Simulation summary

compound; space group; theory; result; measured
orthorhombic Cu2ZnSiSe4; -; r2SCAN+rVV10; magnetization M 0.00 μ_B/atom; -
(010)-oriented Cu3Se2S surface; Cmcm; DFT-r2SCAN; surface energy per unit area 0.41 J/m²; -
Li4Ge3SiO10; P1; DD-RSH-CAM with spin-orbit coupling; computed bandgap 8.56 eV; -
AgAlO2; P63/mmc; an optimally tuned hybrid with spin-orbit coupling; computed bandgap 3.64 eV; AgAlO2 (β, cristobalite type): band gap 2.83 eV
Ba2UAs3; C2/m; DFT-r2SCAN; computed minimum direct band gap 0.79 eV; -
CaUO2(SeO3)2; P-1; HSE06+D3; magnetization M 0.00 μ_B/atom; -
La3Ni4Ge4; Immm; DFT-PBEsol; "intrinsic (phonon-limited) resistivity along the easy transport direction at 300 K 73.13 micro-ohm cm; electrical resistivity anisotropy ratio (max/min) 1.40; resistivity due to phonon scattering at 77 K, calculated with Ziman's formula 16.69 micro-ohm cm; temperature coefficient of the phonon-limited resistivity at 300 K 0.348 % per K; Drude relaxation time at 300 K 5.7 fs; DFT-PBEsol intraband plasma frequency 3.20 eV"; -
In2Ti2O7; C2/m; DFT-r2SCAN; cell volume per atom 13.7 A^3/atom; -
HgGa4Sb4Te; R3m; r2SCAN+rVV10; phonon thermal conductivity κph in the direction where it is highest, from the Boltzmann equation with r2SCAN at 300 K 4.17 W/m-K; -
HfMnCo4; F-43m; DFT-r2SCAN; formation energy per atom -0.26 eV/atom; -
Y12Co6Al; Im-3; DFT-r2SCAN; "D_calc 5.25 g/cm^3; E_hull (compound itself excluded from the hull) 19 meV per atom; cohesive energy Ec 4.40 eV/atom; electronic density of states at the Fermi level N(EF) 0.74 per eV per atom"; -
Li6Si2O7; P-42_1m; DFT-r2SCAN; B0 88 GPa; -